| Compound | System | Theory | Remark | q_Bader(Zr) [e] | Total Bader charge of the ligands [e] | Δz(Zr), outward positive [Å] | Shortest bond distance from the Zr atom to the surface [Å] | Number of surface bonds retained by the Zr atom |
|---|---|---|---|---|---|---|---|---|
| β-ZrF4(100) | top Zr atom (originally bonded to 6 F) carrying 2 hfac (the surface has 2 F fewer), 1.54 nm² cell | r2SCAN+rVV10 | crowded by its periodic images | 2.89 | -1.29 | 0.18 | 2.07 | 5 |
| uncovered monoclinic ZrO₂ (-111) | top Zr atom (originally bonded to 6 O) carrying 2 OCH3 (the surface has 2 H on its O atoms), 1.33 nm² slab cell | r2SCAN+rVV10 | - | 2.69 | -1.42 | 0.00 | 2.01 | 5 |